First-principles data

Ag2PdSn [Pmmn, no. 59], (100) facet, film thickness 9.2 Å
functional: LDA
E_surf: 1.06 J m⁻²

AlNbN2 [R-3m, no. 166], (11-20) facet, film thickness 4.3 Å
functional: PET-MAD-S 1.6 (machine-learned potential)
E_surf: 2.96 J m⁻²

PtNiGeSi [Pmc21, no. 26], (010) facet, film thickness 5.9 Å
functional: MACE-MPA-0 (machine-learned potential)
E_surf: 1.45 J m⁻²

ScAl2P3 [P-6m2], (11-20) surface, 7.2 Å film
functional: PBE
remark: doubtful: it includes the strain energy of another functional's geometry
E_surf: 0.85 J m⁻²

MnP-type NiSi, (100) facet, film thickness 5.2 Å
functional: PBE
E_surf: 2.06 J m⁻²

ordered In0.8Al0.2Sb [Imm2, no. 44], (100) facet, film thickness 6.9 Å
functional: PBEsol
E_surf: 0.50 J m⁻²

SrBi3 [Pm-3m, no. 221], (111) facet, film thickness 11.5 Å
functional: SevenNet-0 (machine-learned potential)
E_surf: 0.21 J m⁻²

CoCu [P-6m2, no. 187], (11-20) facet, film thickness 3.7 Å
functional: PBEsol
remark: doubtful: it includes the strain energy of another functional's geometry
E_surf: 2.70 J m⁻²

PtNiSi2 [Pmn21, no. 31], (100) facet, film thickness 5.2 Å
functional: PBEsol
E_surf: 1.86 J m⁻²

CdHgSe2 [P3m1], (11-20) surface, 8.8 Å film
functional: r²SCAN+D4
remark: doubtful: it includes the strain energy of another functional's geometry
E_surf: 0.30 J m⁻²

6H-ZnS [P63mc], (10-10) surface, 11.1 Å film
functional: LDA
remark: doubtful: it includes the strain energy of another functional's geometry
E_surf: 1.07 J m⁻²

CsInO2 [P63/mmc, no. 194], (11-20) facet, film thickness 8.5 Å
functional: PBEsol
E_surf: 0.47 J m⁻²

ZrTiSi2 [Pmc21], (010) surface, 10.3 Å film
functional: PBE
remark: doubtful: it includes the strain energy of another functional's geometry
E_surf: 2.26 J m⁻²

In3PAsSb [Cm, no. 8], (010) facet, film thickness 4.4 Å
functional: r2SCAN
E_surf: 0.44 J m⁻²

face-centered cubic Sr, (001) facet, film thickness 9.0 Å
functional: r²SCAN+D3(BJ)
remark: doubtful: it includes the strain energy of another functional's geometry
E_surf: 0.40 J m⁻²

CrMoN2 [P63/mmc, no. 194], (10-10) facet, film thickness 4.8 Å
functional: PBE
remark: doubtful
E_surf: 1.61 J m⁻²

ordered Ta0.25Nb0.75 [Fm-3m, no. 225], (110) facet, film thickness 11.6 Å
functional: PBE
remark: doubtful: it includes the strain energy of another functional's geometry
E_surf: 2.15 J m⁻²

CaF2-type NiSi2, (111) facet, film thickness 12.6 Å
functional: LDA
remark: doubtful: it includes the strain energy of another functional's geometry
E_surf: 1.28 J m⁻²

fcc Cu, (111) facet, film thickness 12.6 Å
functional: EAM (force field)
E_surf: 1.50 J m⁻²
experimental value: Cu (Fm-3m): mean surface energy = 1.7 J/m² (solid-vapor)

PtNiGe2 [Pmn21, no. 31], (100) facet, film thickness 7.2 Å
functional: vdW-DF-cx
remark: doubtful: it includes the strain energy of another functional's geometry
E_surf: 1.63 J m⁻²

CoNi2Si6 [Immm, no. 71], (100) facet, film thickness 7.6 Å
functional: r²SCAN+rVV10
E_surf: 1.80 J m⁻²

BiPd [P63/mmc, no. 194], (11-20) facet, film thickness 6.4 Å
functional: PET-MAD-S 1.6 (machine-learned potential)
E_surf: 0.80 J m⁻²

RhCo [P63/mmc], (10-10) surface, 4.5 Å film
functional: PET-OMat-S (machine-learned potential)
E_surf: 1.98 J m⁻²

GeO2 [P43212, no. 96], (100) facet, film thickness 5.0 Å
functional: PET-OMat-S (machine-learned potential)
E_surf: 0.47 J m⁻²

Y5Ru2 [C2/c], (001) surface, 10.7 Å film
functional: PBE
remark: doubtful: it includes the strain energy of another functional's geometry
E_surf: 1.36 J m⁻²

CuPt-ordered InAlP2 [R3m], (11-20) surface, 4.0 Å film
functional: PET-OMat-S (machine-learned potential)
E_surf: 0.55 J m⁻²

PtSeTe [P3m1, no. 156], (11-20) facet, film thickness 3.9 Å
functional: PBEsol
E_surf: 0.72 J m⁻²

CdPdO2 [Pmna, no. 53], (110) facet, film thickness 5.3 Å
functional: PBE
E_surf: 0.91 J m⁻²

Ga3AlN2P2 [Cm], (010) surface, 5.3 Å film
functional: PBEsol
E_surf: 1.06 J m⁻²

Ga2AlAs2Sb [P3m1], (11-20) surface, 6.2 Å film
functional: r2SCAN
E_surf: 0.69 J m⁻²

MgTaNbO6 [P-421m, no. 113], (100) facet, film thickness 9.5 Å
functional: r2SCAN
E_surf: 1.15 J m⁻²

CuPt-ordered GaAs0.5Sb0.5 [R3m, no. 160], (11-20) facet, film thickness 8.3 Å
functional: PET-OMat-S (machine-learned potential)
E_surf: 0.43 J m⁻²